DFT results

We ran PW91 on cubic germanium(IV) nitride (I-43d, No. 220) and found that its ΔE (vs. P63/m phase) is 56.00 meV per atom. We ran r²SCAN on willemite-II silicon nitride (I-43d, No. 220) (remark: doubtful: it includes the strain energy of another functional's geometry) and found that its ΔE (vs. P63/m phase) is 99.44 meV per atom. When spinel tin(IV) nitride (Fd-3m, No. 227) is calculated with PET-OMat-S (machine-learned potential), the ΔE (vs. P63/m phase) is -103.3 meV per atom.